Computed values

When an O atom (bonded to 1 In and 2 Ga; 3.24 Å from the defect) at an O vacancy holding two H (charge 0; as two H on metals; the missing O was bonded to 3 Ga; nearest metals Ga at 1.9 Å, Ga at 1.9 Å, Ga at 2.1 Å, Ga at 3.1 Å and Ga at 3.6 Å) in amorphous In-Ga oxide (In:Ga = 1:5) is calculated with HSE06 on r2SCAN geometries (remark: such values missed their lab check; a learned potential made the glass), the electric quadrupole coupling constant C_Q of the O-17 nucleus is 5.72 MHz. We ran r2SCAN-D4//rev-vdW-DF2 on Fe(C7H4F6P)2 as a crystalline solid (molecular crystal, space group C2/c, 2 formula units per primitive cell) (remark: the same calculation in rev-vdW-DF2 missed its lab check on differences between like compounds) and found that its static sublimation energy without vibrational contributions is 106.5 kJ mol⁻¹, its ΔH_subl at T = 298 K is 101.7 kJ mol⁻¹ and its D4 contribution to ΔE_sub (static) is 69.2 kJ mol⁻¹.